Calculated properties

Calculations on an O atom (neighbours Ga at 1.83 Å (which has 5 O), Ga at 1.89 Å (5 O), In at 2.13 Å (5 O)) in a-InGaZnO4 obtained at a quenching rate of 270 K ps⁻¹ (defect-free melt-quenched model 5, after rearrangement to a lower-energy configuration, 1 eV broadening, energies calibrated against the measured peak of ZnO) with LAK with a full core hole on r²SCAN geometries (remark: such values missed their lab check; a learned potential made the glass) yield an O K-edge onset energy (σ = 0.25 Mb) of 532.30 eV, an absorption-weighted mean photon energy ⟨E⟩ at the O K edge from 528 to 548 eV of 539.22 eV, a X-ray absorption peak energy E_p (O K edge, 1st of 2 peaks) of 534.5 eV and a position of the 2nd of 2 oxygen K-edge absorption peaks of 539.3 eV.